First-principles data

Calculations on LaRhAuSi2 (I-4m2) with r2SCAN yield a V_zz at the Au nucleus of 1.09 ×10²¹ V/m², an EFG asymmetry parameter η at the Au site of 0.00, an absolute value of eQV_zz/h at the gold nucleus of 14.4 MHz, a highest-frequency Au NQR line of 7.21 MHz and a V_zz at the Si nucleus of -1.97 ×10²¹ V/m². Calculations on NaHgAuS2 (Pccm) with r²SCAN+rVV10 yield a V_zz at the Hg nucleus of -12.8 ×10²¹ V/m² and an EFG asymmetry parameter η at the Hg site of 0.51. With r2SCAN, we obtain for SrMgPt2Ga2 (P-3m1) a V_zz at the Pt nucleus of 14.7 ×10²¹ V/m² and an EFG asymmetry parameter η at the Pt site of 0.00. With r²SCAN+rVV10, we obtain for AuIn2Se (Cmc21) a V_zz at the Au nucleus of 18.1 ×10²¹ V/m², an EFG asymmetry parameter η at the Au site of 0.29, an absolute value of eQV_zz/h at the gold nucleus of 239 MHz and a highest-frequency Au NQR line of 121 MHz.